Computed values

[PBEsol] IrPtGeSi [Pmc21], neutral N interstitial, 32-atom cell: maximum host-atom displacement Δr_max = 0.408 Å
[PBE] orthorhombic YNbSi4 [#38], neutral niobium self-interstitial (Nb_i), supercell of 30 atoms: maximum host-atom displacement Δr_max = 0.288 Å
[r2SCAN] C14 HfAl2, neutral boron in an interstitial position (B_i), supercell of 36 atoms: maximum host-atom displacement Δr_max = 0.560 Å
[r2SCAN] Sr2HfSnO6 [C2/m], neutral O vacancy (3-fold site), 30-atom cell: maximum host-atom displacement Δr_max = 0.404 Å
[PBEsol] cubic Mo6InAs [#200], neutral oxygen in an interstitial position (O_i), supercell of 32 atoms: maximum host-atom displacement Δr_max = 0.305 Å
[r²SCAN+D3(BJ)] trigonal ordered WS1.5Se0.5 [#156], neutral hydrogen in an interstitial position (H_i), supercell of 24 atoms: maximum host-atom displacement Δr_max = 0.099 Å
[PBE] rutile-type ZrO2, neutral nitrogen in an interstitial position (N_i), supercell of 24 atoms: maximum host-atom displacement Δr_max = 0.723 Å
[r2SCAN] tetragonal Cu2InGaTe4 [#82], neutral indium self-interstitial (In_i), supercell of 32 atoms: maximum host-atom displacement Δr_max = 2.231 Å
[r2SCAN] Cu3Au-type VIr3, neutral hydrogen in an interstitial position (H_i), supercell of 32 atoms: maximum host-atom displacement Δr_max = 0.104 Å
[PBEsol] orthorhombic ordered Si0.5Ge0.5 [#45], neutral germanium self-interstitial (Ge_i), supercell of 32 atoms: maximum host-atom displacement Δr_max = 0.912 Å
[PBE] cubic AlF3 [#221], neutral fluorine self-interstitial (F_i), supercell of 32 atoms: maximum host-atom displacement Δr_max = 0.034 Å
[PBEsol] monoclinic LaYNb2O8 [#5], neutral oxygen self-interstitial (O_i), supercell of 24 atoms: maximum host-atom displacement Δr_max = 0.707 Å